[r2SCAN+rVV10] unsupported (110) nanosheet comprising 6 cationic layers of t-Hf0.5Zr0.5O2 (P42/nmc), clean slab, Hf and Zr on alternating planes, indexed to a 3.6 × 3.6 × 5.2 Å bulk cell (remark: not checked against measurements; it may have no barrier to the lower form; only metastable): cation sublattice layer spacing L1–L2 (L1 at the surface, both faces averaged) = 2.592 Å, cation sublattice layer spacing L2–L3 (L1 at the surface, both faces averaged) = 2.557 Å, cation sublattice layer spacing L3–L4 (L1 at the surface, both faces averaged) = 2.547 Å
[r2SCAN+rVV10] unsupported (101) nanosheet comprising 8 cationic layers of t-HfO2 (P42/nmc), indices in the a, b, c = 3.6, 3.6, 5.2 Å setting, adsorbate-free (remark: not checked against measurements): cation sublattice layer spacing L1–L2 (L1 at the surface, both faces averaged) = 2.876 Å, cation sublattice layer spacing L2–L3 (L1 at the surface, both faces averaged) = 2.925 Å, cation sublattice layer spacing L3–L4 (L1 at the surface, both faces averaged) = 2.928 Å, cation sublattice layer spacing L4–L5 (L1 at the surface, both faces averaged) = 2.929 Å